First-principles data

r2SCAN meta-GGA gives substitutional Zn on an Hf site near the amorphous HfO₂/amorphous InGa₃Zn₂O₈ interface (layer: amorphous HfO₂, distance from interface 2: 5.6 Å, bonded atoms: 7 O) (remark: one site in one model; one charge is only metastable; the glass itself may hold the carrier; includes a wider rearrangement of the stack; involves a charge at which the stack's own anions bond to each other; not converged with the cell's size; the same calculation in HSE06 missed its lab check) a (+2/0) charge transition level above the VBM of amorphous InGa₃Zn₂O₈ of -0.01 eV and a (+1/0) charge transition level above the VBM of amorphous InGa₃Zn₂O₈ of -0.16 eV. HISS predicts that substitutional Fe on an Ga site near the amorphous Al₂O₃/amorphous InGa₃Zn₂O₈ interface (layer: amorphous InGa₃Zn₂O₈, distance from interface 1: 0.4 Å, bonded atoms: 4 O) (remark: one site in one model; includes a wider rearrangement of the stack; not converged with the cell's size; an unsure charge correction) has a (+2/+1) charge transition level above the VBM of amorphous InGa₃Zn₂O₈ of 1.26 eV and a (+1/0) charge transition level above the VBM of amorphous InGa₃Zn₂O₈ of 2.31 eV.